| compound | space group | functional | n(Tl 6s) per atom summed over filled states | centroid of the occupied Tl 6s PDOS (E$_F$ = 0) [eV] | n(Tl 6p) per atom summed over filled states | centroid of the occupied Tl 6p PDOS (E$_F$ = 0) [eV] | n(Pb 6s) per atom summed over filled states | centroid of the occupied Pb 6s PDOS (E$_F$ = 0) [eV] |
|---|---|---|---|---|---|---|---|---|
| Li4Tl3Pb | I4/mmm | r2SCAN | 1.5 | -6.39 | 2.2 | -2.23 | 1.6 | -8.44 |